{"compound": "the reaction Ru(C2H5)Cp(CO)2* → Ru(CH3CH)Cp(CO)2* + H* on Ru(0001) precovered with 3.1 C2H5 per nm²", "system": "1.59 nm² cell", "method": "r²SCAN+rVV10//rev-vdW-DF2", "remark": "the same calculation in rev-vdW-DF2 missed its lab check on clean surfaces' barriers; the barrier may be too high, as the path starts above the reactants' lowest state", "transition-state energy relative to the adsorbed reactant [eV]": 0.78, "apparent activation energy relative to the gas-phase reactant [eV]": -2.46, "E_TS(covered) − E_TS(clean), both relative to the gas phase [eV]": 0.60}
{"compound": "dissociation of Mo(C6H6)2* into Mo(C6H6)* and C6H6* on the Mo(110) surface precovered with C6H6 at 1.1 nm⁻²", "system": "1.75 nm² cell", "method": "RPBE//rev-vdW-DF2", "remark": "the barrier may be too high, as the path starts above the reactants' lowest state; a lower path, on which other bonds change too, may exist; the path may rise further; only an estimate, as no saddle converged; the reactant is unbound in this method, so this means little", "transition-state energy relative to the adsorbed reactant [eV]": 1.63}